First-principles data

According to WC, Cu3Mg [Pm-3m] (remark: doubtful) has a mean Fermi velocity of 10.28 10⁵ m/s. According to OFR2, InV2Hf [P4/mmm, no. 123] (lattice fixed to that of HfZr2In) (remark: doubtful) has a mean Fermi velocity of 2.123 10⁵ m/s. At the r2SCAN level, Au2AgSb [P4/mmm] shows a mean Fermi velocity of 10.20 10⁵ m/s. At the OFR2 level, B19 IrW (+2.4% [001] uniaxial strain) (remark: doubtful) shows a mean Fermi velocity of 5.154 10⁵ m/s. According to r2SCAN, Rh2CrCd [P4/mmm, no. 123] has a mean Fermi velocity of 4.154 10⁵ m/s, a Poisson's ratio (Hill average) of 0.302, a longitudinal speed of sound in a polycrystal of 5.438 km/s, a transverse speed of sound in a polycrystal of 2.898 km/s and an elastic Debye temperature of 396.2 K. According to PBEsol, Ti2ZnGa [P4/mmm] (+3.6% biaxial strain in the (001) plane, other dimensions held) (remark: doubtful) has a mean Fermi velocity of 2.331 10⁵ m/s. At the GW (G₀W₀@PBE) level, α-Ta2C [P-3m1, no. 164] (sheared by +3.38% between the [1-100] and [0001] axes) shows a mean Fermi velocity of 4.215 10⁵ m/s. According to LAK, CuSc3 [Pm-3m, no. 221] has a mean Fermi velocity of 1.353 10⁵ m/s. According to HSE06, PtPd2Yb [P4/mmm, no. 123] (+1.6% equibiaxial strain in (001), other strain components zero) has a mean Fermi velocity of 2.253 10⁵ m/s, an energy relative to the unstrained cell of 6.913 meV/atom and a mean in-plane stress, positive in tension of 3.867 GPa. According to r2SCAN, SnTi3 [Pm-3m, no. 221] (sheared by +2.25% between the [110] and [001] axes) (remark: doubtful) has a mean Fermi velocity of 1.894 10⁵ m/s. At the r2SCAN level, CsCl-type InPd (ε_biax = +3.6% in the (110) plane) (remark: doubtful) shows a mean Fermi velocity of 10.56 10⁵ m/s. According to HSE06, CV2 [P-3m1, no. 164] (ε_biax = +1% in the (11-20) plane) has a mean Fermi velocity of 2.681 10⁵ m/s, an energy relative to the unstrained cell of 3.239 meV/atom and a mean in-plane stress, positive in tension of 4.723 GPa.